Calculated properties

[HSEsol] CaPd2Sb [No. 62]: electronic density of states near the Fermi level (within about 0.4 eV) = 0.236 states/eV per atom
[r2SCAN meta-GGA] Sb2Ti8Zn [No. 2]: electronic density of states near the Fermi level (within about 0.4 eV) = 1.037 states/eV per atom
[DFT (PBEsol)] hexagonal SnTi3, indium-on-tin substitution (In_Sn), site fraction 1/6: electronic density of states near the Fermi level (within about 0.4 eV) = 1.201 states/eV per atom
[DFT-LDA] FeO6Pd2, cobalt-on-palladium substitution (Co_Pd) in a sheet, site fraction 1/8: electronic density of states near the Fermi level (within about 0.4 eV) = 0.433 states/eV per atom, spin polarisation in the vicinity of the Fermi level = -90.07 %, net spin magnetic moment per cell = 9.011 Bohr magnetons, maximum local spin moment = 1.774 Bohr magnetons
[AM05] rhombohedral elemental bismuth [No. 166], silver substitutional (Ag_Bi), site fraction 1/32: electronic density of states near the Fermi level (within about 0.4 eV) = 0.318 states/eV per atom
[PBEsol+SOC] Ag2Al6Co3Ni [No. 107]: electronic density of states near the Fermi level (within about 0.4 eV) = 0.466 states/eV per atom, maximum local spin moment = 0.423 Bohr magnetons, maximum absolute site-resolved orbital moment m_orb = 0.017 Bohr magnetons
[optB88-vdW] AlB2-type niobium diboride: electronic density of states near the Fermi level (within about 0.4 eV) = 0.332 states/eV per atom
[rev-vdW-DF2] AgCa2In5 [No. 139]: electronic density of states near the Fermi level (within about 0.4 eV) = 0.484 states/eV per atom